Computed values

DFT-r2SCAN predicts that VN (amorphous) (spin-degenerate calculation) (remark: a learned potential made the glass) has a mean Bader charge of N of -1.55 e and a mean Bader charge of V of 1.55 e.
DFT-r2SCAN predicts that Ru37Ta37N26 (amorphous) (spin-degenerate calculation) (remark: a learned potential made the glass) has a mean Bader charge of N of -1.59 e, a mean Bader charge of Ru of -0.57 e and a mean Bader charge of Ta of 1.68 e.
DFT-r2SCAN gives W50Si20N30 (amorphous) (spin-degenerate calculation) (remark: a learned potential made the glass) a mean Bader charge of N of -1.60 e, a mean Bader charge of Si of 0.22 e and a mean Bader charge of W of 0.87 e.